r2SCAN ΔSCF on r2SCAN+rVV10 geometries gives a surface Al atom (bonded to 3 N and F; 1.8 Å below the adsorbate-free surface's top heavy atom) beside intact adsorbed TiCl4 on AlN(0001), with three F for every four top Al atoms (coverage 1.00 per nm²) (remark: its lab check passed, but had no case like this; the slab has an unscreened polarization field; a bond of the surface opens) a final-state component of the Al 2p3/2 CLS (referenced to the substrate line) of 0.27 eV.